First-principles data

Crystal	Symmetry	Case	Method	Result
rhombohedral As2Te3	-	(0001) plane strained biaxially by +2.25%, remaining dimensions unchanged	vdW-DF-C09	strain energy per atom 10.73 meV/atom; mean in-plane normal stress in the tension-positive convention 2.537 GPa
Zr3CrIn2C2	P3m1	-	r2SCAN	ΔHf -0.62 eV atom⁻¹
Mg3Cd3S4Se2	P3m1	(0001) in-plane biaxial strain of -1.5%	HSE06	unit cell dimension a 4.096 Å; unit cell dimension c 20.50 Å; density ρ 3.882 g/cm3; average nearest-neighbor distance 2.508 Å; minimum first-shell distance around Mg 2.448 Å; longest Mg–neighbour distance in the first coordination sphere 2.572 Å
V2Se3	R-3	-	LDA	theoretical bandgap 0.00 eV